EtOH adsorbed on bare θ-TaN(0001), ending in Ta (coverage 1.12 per nm², intact) was studied in rev-vdW-DF2 (remark: the surface is metastable, as it has a lower form; at best metastable, as a reacted form is lower in r2SCAN+rVV10), where its shortest bond from adsorbate O to surface Ta equals 2.19 Å. AlMe2(OiPr) adsorbed on bare Ta(110) (coverage 0.81 per nm², intact) was studied in rev-vdW-DF2 (remark: at best metastable, as a reacted form is lower in r2SCAN+rVV10), where its shortest bond from adsorbate O to surface Ta equals 2.06 Å.